aqueous [Co(C6H5O2)(H2O)4]⁺ (octahedral, quartet, ligand bound by 1 phenolic O and 1 phenolic OH, protonated at coordinated phenolic O; ligand, in any protonation state: catecholate) was studied in ωB97M-V/SMD//B3LYP-D4 with no outer waters, where its Wiberg bond order from Co to the ligand's phenolic O equals 0.27, its Wiberg bond order from Co to the ligand's phenolic OH equals 0.12 and its Wiberg index of the cobalt–water bond equals 0.15.
Within ωB97M-V/SMD//B3LYP-D4 with no outer waters, the aqueous [Co(C$_6$H$_4$O$_2$)(H$_2$O)$_4$] complex (octahedral, quartet, ligand bound by 2 phenolic O; ligand, in any protonation state: catecholate) is found to have a Wiberg bond order from Co to the ligand's phenolic O of 0.25, a lowest Wiberg index between cobalt and an aqua ligand of 0.12 and a greatest Co–O$_w$ Wiberg index among the water ligands of 0.14.